Computed values

Crystal, Symmetry, Theory, Remark, Mean electron mass [electron masses]
FLi4N, I4_1/a, LAK, -, 0.52
Al2As4In3Sb, P1, PBEsol+D3(BJ), doubtful: the gap is so narrow that the bands may be inverted, 0.03
Y2ScIn3AlGaN8, Cm, DFT-PBEsol, -, 0.37
AgCo2NaO4, P-1, DFT-r2SCAN, doubtful, 0.79